| Formula | Space group | Method | Result |
|---|---|---|---|
| titanium niobium tungsten nitride Ti2Nb3WN6 | P3m1 | SevenNet-l3i5 (machine-learned potential) | arithmetic mean of the Voigt and Reuss shear moduli 32.97 GPa; VRH-averaged elastic modulus E 94.57 GPa; C11 309.7 GPa; C12 182.9 GPa; C13 221.8 GPa; C33 276.6 GPa |
| lithium scandium tantalum selenide Li2ScTaSe4 | P2/m | PET-OMAD-S (machine-learned potential) | arithmetic mean of the Voigt and Reuss shear moduli 34.94 GPa; VRH-averaged elastic modulus E 86.64 GPa |